DFT results

At the scalar-relativistic MP2 level, the Sn–Cs pair (neutral atoms, isolated) (lowest electronic state found, relative to the separated-atom limit) (remark: not checked against measurements) shows a pair potential V(r) at r = 1.6 Å of 34.82 eV, a pair potential V(r) at r = 1.8 Å of 17.51 eV, a pair potential V(r) at r = 2 Å of 8.693 eV, a pair potential V(r) at r = 2.2 Å of 4.189 eV, a pair potential V(r) at r = 2.4 Å of 1.878 eV and a pair potential V(r) at r = 2.6 Å of 0.494 eV.
According to scalar-relativistic PBE0, an isolated pair of neutral Ni and La atoms (lowest electronic state found, head-on collision, by centre-of-mass energy) (remark: not checked against measurements) has a minimum internuclear distance at a collision energy of 1000 eV of 0.634 Å and a minimum internuclear distance at a collision energy of 3000 eV of 0.4552 Å.
According to PBEsol ΔSCF on r2SCAN+rVV10 geometries, a Cl atom (bonded to Sn; 1.4 Å above the adsorbate-free surface's top heavy atom; one of 3 alike) of intact adsorbed SnCl4 on α-cristobalite SiO2(101) surface with 4.9 single silanol groups per nm² (coverage 0.61 × 10¹⁴ cm⁻²) (remark: its lab check passed, but had no case like this) has a Cl 2p3/2 binding energy (referenced to the vacuum level of the adsorbate-free surface, calibrated to one measured line) of 205.17 eV.
According to ωB97M-V/SMD//B3LYP-D4, Ga-P bond oxidation by H2O2 + H3O⁺ (aqueous, Ga(OH)2(H2O)-PH2 cluster as a model for GaP) (+3 explicit H2O, [preassociated etchant] = 1 M, stepwise oxidation) (remark: this method missed its lab check; probably too high, as this functional overestimates saddles with a long O-O bond; includes the metal's uptake of water; the metal may hold too few waters) has a Gibbs energy of the first transition state relative to the separated reactants (P-O forms, O-O breaks and 2 H transfers, 25 °C) of 76.1 kJ/mol.
At the r2SCAN+rVV10//rev-vdW-DF2 level, the reaction Rh(C2H4)(acac)* → Rh(acac)* + C2H4* on Rh(211) (acac: acetylacetonate) (remark: the same calculation in rev-vdW-DF2 missed its lab check; the slab's lower magnetic state isn't used) shows a forward barrier E_a,fwd, referenced to the adsorbed reactant of 0.37 eV.
According to HSE06 on r2SCAN geometries, an In atom (bonded to 5 O and 1 H; to 6 O without the defect; 1.95 Å from the defect) at an O vacancy holding one H (charge +1; as H on metal; the missing O was bonded to 2 In and 1 Ga; nearest metals In at 2.1 Å, In at 2.2 Å, Ga at 2.9 Å, Zn at 3.8 Å and Zn at 4.1 Å) in a-InGaZnO4 (low density, 5.53 g/cc) (remark: such values missed their lab check, which had only other elements; a learned potential made the glass) has a C_Q(¹¹⁵In) of 250 MHz.
At the r2SCAN+rVV10 level, the band of the bend of SiH bonded to Cl and two Si (the higher in wavenumber of 2 such; one mode per cell) at the reacting site before the step Cl* + H* → HCl(g) (with one atom from each of two neighbouring top atoms that aren't dimerised (SiH-Cl and SiH-H); each site atom also has an outer H) on otherwise H-covered Si(001)-2×1 (2.4 nm² cell) shows a ν̃_harm of 772 cm⁻¹ and an ω_harm (D in place of H) of 565 cm⁻¹.
At the PBE0-D3(BJ)//ωB97X-D3(BJ) level, Cl⁺ fragment ion production via e⁻ + AlFCl2 → AlFCl + Cl⁺ + 2e⁻ in the gas phase (remark: not checked against measurements) shows a thermochemical threshold E_th(0 K) of 17.80 eV.
According to LAK + Boltzmann transport with a constant mean free path, LaNi9Si2 [I4_1/amd, tetragonal] (relaxed using the r2SCAN functional) (remark: the same calculation in r2SCAN missed its lab check; so anisotropic that a polycrystal's value can lie far from the mean) has an ordinary Hall coefficient for B ∥ a and ω_cτ ≪ 1 at 295 K (R_H < 0 for electrons) of 1.55 ×10⁻¹⁰ m³/C, a normal Hall coefficient at 295 K in a weak magnetic field parallel to c (negative for n-type conduction) of -4.48 ×10⁻¹⁰ m³/C and an orientationally averaged weak-field ordinary Hall coefficient at 295 K of -0.460 ×10⁻¹⁰ m³/C.
At the rev-vdW-DF2 level, the reaction BHF* → BF* + H* on W(110) (remark: this method missed its lab check) shows a forward barrier E_a,fwd, referenced to the adsorbed reactant of 0.11 eV.
According to ωB97X-D3(BJ), the gas-phase reaction CH3CH2OH + cyclo[OSiH2OSiH2OSiH2OSiH2] → CH3CH2OSiH2OSiH2OSiH2OSiH2OH (second reactant: a molecular model of a siloxane ring of four Si; surface modeled: silica) has a S(products) − S(reactants) at 298 K and 1 bar of -154.9 J/(mol K) and a vibrational zero-point term in Δ_rH of 4.8 kJ/mol.
According to detailed balance with unit sticking on optB88-vdW//rev-vdW-DF2, cyclo[C(CH3)(SiH3)CHCHCHCH] adsorbed on Sc/Si-terminated ScSi(010) (axes c < a < b) (remark: the same calculation in rev-vdW-DF2 missed its lab check on binding energies; the program warned about an electronic state) has a log10(k_des/s⁻¹) at 200 °C of -4.9, a log10(k_des/s⁻¹) at 300 °C of -0.8 and a log10(k_des/s⁻¹) at 400 °C of 2.0.